Simulation summary

sulfur adatom on titanium (0001); r2SCAN+rVV10 (remark: not checked against measurements); energy of adsorption from the free atom (negative for stable adsorption) -6.766 eV
a-In-Zn-O (cation ratio In:Zn = 1:2), Zn atom (bonded to 4 O; 3.14 Å from the defect) at an O vacancy holding one H (charge +1; as H on metal; the missing O was bonded to 3 Zn; nearest metals Zn at 1.7 Å, Zn at 1.8 Å, Zn at 2.7 Å, Zn at 2.9 Å and Zn at 3.2 Å); r²SCAN (remark: not checked against measurements; a learned potential made the glass; without the cell's charged background, about 0.2 eV higher per unit of positive charge; with the core hole its sign may differ); Zn 1s binding energy shift in the initial-state approximation, relative to the Zn mean in the pristine film 0.25 eV; initial-state Zn 1s core-level shift (CLS) from the same atom's binding energy in the pristine structure -0.06 eV
molybdenum carbide Mo₂C (#60), O bound to the C vacancy; RPBE on rescaled r2SCAN geometries (remark: not checked against measurements; the lowest interstitial has a host atom off its site, which may take a high barrier to reach; in the undisturbed crystal it would dissolve less, bind to vacancies more strongly and perhaps move faster); log10 of the vacancy-to-host-atom ratio at which half of the oxygen is trapped at 100 °C -18.0; log10 of the vacancy-to-host-atom ratio at which half of the oxygen is trapped at 400 °C -10.2; log10 of the vacancy-to-host-atom ratio at which half of the oxygen is trapped at 800 °C -6.6
hydroxylated monoclinic ZrO2(-111), with 4.5 bridging OH per nm², As atom (bonded to 3 H, and to Zr of the surface) of intact adsorbed AsH3, coverage 0.75 per nm²; r2SCAN+rVV10; length of the As–H bond 1.51 angstrom; arsenic–zirconium bond distance to the surface 3.09 angstrom; vertical distance above the highest heavy atom of the adsorbate-free surface 1.4 angstrom